Computed values

| formula | symmetry | functional | remark | mixing energy relative to K2LiAlH6 and Cs2LiAlH6 in the Fm-3m structure [meV/atom] |
|---|---|---|---|---|
| CsKLiAlH6 | F-43m, cubic | DFT-r2SCAN | doubtful: the cell and its end members may not have kept one structure | 20.02 |